YIr3B2 [P6/mmm] | r2SCAN+SOC | formation energy: -0.7 eV per atom
Ni2PdSn [P4/mmm] | MS-B86bl (remark: doubtful: it includes the strain energy of another functional's geometry) | formation energy: -0.3 eV per atom